DFT results

formula & symmetry & method & result \\
\hline
V3W4Cr & P4/mmm & r²SCAN & energy of formation -0.04 eV/atom \\
Hf4Cu2S & C2/m & r²SCAN & states at Fermi level with spin-orbit coupling 0.64 per eV per atom; cohesive energy with spin-orbit coupling 5.51 eV/atom \\
ordered W0.5Mo0.5O3 & R3m & r²SCAN & hole mass (in the ab plane) 1.9 m_e; hole mass (along c) 2.1 m_e \\
K2CaNpSe4 & P2/m & r2SCAN+rVV10 & field gradient Vzz (Ca) 0.78 ×10²¹ V/m²; field gradient's asymmetry (Ca) 0.21; quadrupole coupling size (Ca) 0.767 MHz; highest NQR line (Ca) 0.164 MHz \\
TiPdCu & I4mm & r²SCAN & bulk modulus 171 GPa \\
Fr3ICl2 & P-3m1 & r2SCAN+SOC & valence spin splitting 0.00 meV; valence spin splitting coefficient α 0.00 eV Å; conduction spin splitting 0.00 meV; conduction spin splitting coefficient α 0.00 eV Å \\
KZnScF6 & Imma & r2SCAN+SOC & valence spin splitting 0.00 meV; valence spin splitting coefficient α 0.00 eV Å; conduction spin splitting 0.00 meV; conduction spin splitting coefficient α 0.00 eV Å \\
ordered IrSn0.5Ge0.5 & Pmmn & r²SCAN & reflectance (450 nm) 48 %; reflectance (550 nm) 52 %; reflectance (633 nm) 54 %; reflectance (650 nm) 55 % \\